{"compound": "WSe3", "space_group": "Im-3", "system": "ε_biax = -2% in the (001) plane", "method": "GFN1-xTB (tight binding)", "lowest optical phonon at the zone centre (negative if imaginary) [cm⁻¹]": 73.45}
{"compound": "CdSiPBi", "space_group": "I2_12_12_1", "system": "+2.4% [010] uniaxial strain", "method": "BEEF-vdW", "volume [Å³/atom]": 28}
{"compound": "NbSbP2O10", "space_group": "P4mm", "system": "ε_biax = +1.6% in the (001) plane", "method": "r2SCAN", "volume [Å³/atom]": 12}
{"compound": "MgCd4Te2S3", "space_group": "Cm", "method": "r²SCAN+D3(BJ)", "remark": "doubtful: it includes the strain energy of another functional's geometry", "energy of mixing from MgCd4Te5 and MgCd4S5 in the Imm2 structure [meV/atom]": 33.26}